According to py-sc-fermi, on r2SCAN's energies with HSE06's band edges, BaSr$_{2}$Ti$_{2}$O$_{7}$ in I4/mmm (put: La, on: Sr, density: saturated, kelvin: 300, level: hse06-edges) (remark: for the dopant alone) has a log₁₀(n$_{e}$/cm⁻³) at 300 K of 20.8 and a depth of E$_{F}$ below the CBM at 300 K of -0.16 eV.
At the r²SCAN level, Sc$_{2}$Zr$_{2}$GeSi$_{2}$Se in Pmmn shows a mean atomic volume of 19.3 Å³/atom.
At the r²SCAN level, GaPaO$_{4}$ in P2/c shows a formation energy from the elements of -3.08 eV/atom.
At the r²SCAN level, Y$_{2}$MgBe$_{2}$Si$_{2}$O$_{10}$ in P2$_{1}$/c shows a modulus of elasticity in shear of 99 GPa and a tensile modulus of 247 GPa.
According to r²SCAN, the (21$\bar{3}$1) face of Ba$_{3}$Sr$_{3}$Lu$_{2}$Ir$_{2}$O$_{12}$ in R32 (remark: may be polar) has a surface energy γ of 1.22 J m-2.
At the r²SCAN level, CsPaAs$_{2}$ in P$\bar{3}$m1 shows a formation energy from the elements of -0.96 eV/atom.
At the r2SCAN0 level, BaZn6Pd7F42 in R-3 shows a theoretical VBM–CBM gap of 5.22 eV.
At the r2SCAN+rVV10 level, DySCl in Pmmn shows a formation energy from the elements of -2.55 eV/atom.